[ωB97M-V//r2SCAN+rVV10] amorphous HfO2 (6.7 F nm⁻²), reaction Hf(CO)* + 4 F* → Hf vacancy + HfF4(CO)(g) at a top Hf atom (originally bonded to 5 F and 1 O), cell area 1.19 nm² (remark: not checked against measurements; a state may be metastable; one patch of a glass that a learned potential made; the surface is metastable, as it has a lower form): E_des of the etch product = 4.52 eV
[rev-vdW-DF2//r2SCAN+rVV10] α-AlF3(01-12) + 1 AlF3, reaction Al(C2H5)2* + F* → AlF(C2H5)2(g) at the added Al atom (originally bonded to 5 F), cell area 1.92 nm² (remark: not checked against measurements; a state may be metastable): E_des of the etch product = 2.59 eV